With revPBE, we obtain for TiNbO$_{4}$(100) surface (I$\bar{4}$m2) (3.9 Å film) a magnetization M of 0.00 μB per atom.
As measured, GaTe (C2/m) has an ionisation energy of 4.95 eV. Calculations on a two-dimensional crystal of hexagonal gallium telluride (P6$_{3}$/mmc) (1 layer) with DFT-LDA yield a VBM depth below vacuum of 5.47 eV.